PBEsol ΔSCF on r2SCAN+rVV10 geometries gives a surface O atom (bonded to H and Si, and to Co of the adsorbate; donating an H bond to O; 0.1 Å below the adsorbate-free surface's top heavy atom) beside the adsorbed product of the step O-Co(C5H5)* + H2S → O-Co(SH)* + CpH (earlier: CoCp2 binds at O-H and loses Cp as CpH) on α-cristobalite SiO2(101) with 4.9 Q³ silanols/nm² (surface concentration Γ = 0.61 nm⁻²) (remark: its lab check passed, but had no case like this; the product may have lower forms) an O 1s core-level binding energy (CLBE, from the surface's pre-adsorption vacuum level, aligned to one measured peak) of 539.23 eV and an oxygen 1s core-electron binding energy shift (ΔCEBE) from the same level in the substrate of 1.29 eV.